Computed values

Calculations on Ag2ZnSiTe4 (space group I-4) with HSE06 yield a calculated energy band gap of 1.6 eV.
Calculations on PNS (space group P212121, no. 19) with r2SCAN+D4 yield a shear elastic modulus of 28 GPa and a tensile modulus of 68 GPa.
Calculations on GaSi3C3N (space group Pm, no. 6) with HSE06 yield a HSE06 lattice thermal conductivity in the a direction at room temperature from the phonon BTE of 153.97 W/m·K, a phononic thermal conductivity κph parallel to the crystallographic b axis at room temperature from the BTE at the HSE06 level of 199.63 W/m·K, a lattice thermal cond. κ_latt ∥ c (T = 300 K, HSE06, Boltzmann eq.) of 154.22 W/m·K, a phonon mean free path at which the normalized cumulative κL reaches 0.5 (BTE with HSE06, T = 300 K) of 898.1 nm, an orientation-averaged phonon thermal conductivity at room temperature excluding phonon-isotope scattering (BTE with the HSE06 hybrid functional) of 181.85 W/m·K and a 4-phonon scattering normalised by total scattering for heat-transporting modes at room temperature (phonon Boltzmann equation, HSE06 hybrid DFT) of 1.7 %.
Calculations on zincblende germanium carbide (space group F-43m, no. 216) (temperature: 300) with r2SCAN+rVV10 yield a lattice contribution to the thermal conductivity at room temperature, maximized over direction (Boltzmann equation, r2SCAN functional) of 275.27 W/m·K, an average lattice thermal conductivity κL at room temperature without isotope scattering (Boltzmann transport equation, r2SCAN) of 1120.81 W/m·K, a four-phonon contribution to the total scattering rate of heat-carrying phonons at room temperature (BTE, r2SCAN) of 2.0 %, a κ-weighted median phonon MFP (r2SCAN, BTE, 300 K) of 373.8 nm, a κL along a at room temperature (BTE, r2SCAN) of 275.27 W/m·K and a κ_lat,b (300 K, BTE, r2SCAN) of 275.27 W/m·K.